Calculated properties

C_i in cubic diamond (C) (charge -1, D2 but nearly D2d symmetry) was studied in r2SCAN, where its bond length C-C (the shortest at the defect) equals 1.292 Å and its net spin moment equals 1 μB.

A nearest-neighbor Ga_Si–C_i pair in 4H-SiC (polytype 4H, total charge Q = 0, local symmetry Cs) was studied in r2SCAN, where its bond length C-C (at the defect) equals 1.285 Å and its net spin moment equals 1 μB.